Computed values

r2SCAN ΔSCF on r2SCAN+rVV10 geometries run on amorphous SiO2 with 4.1 OH groups/nm², surface O atom (bonded to H and Si, and to Ti of the adsorbate; donating an H bond to O; 0.4 Å below the adsorbate-free surface's top heavy atom; one of 2 alike) beside intact adsorbed TiI4, coverage 0.69 per nm² (remark: its lab check passed, but had no case like this; one small patch, and a learned potential made the glass; the surface is metastable, as it has a lower form) finished: core-level O 1s binding energy (from the vacuum level of the adsorbate-free surface, calibrated to one measured line) = 538.33 eV, core-level O 1s binding-energy shift (relative to the substrate's own line) = 0.13 eV, initial-state part of the O 1s shift (relative to the substrate's own line) = 0.35 eV, final-state (screening) part of the O 1s shift (relative to the substrate's own line) = -0.22 eV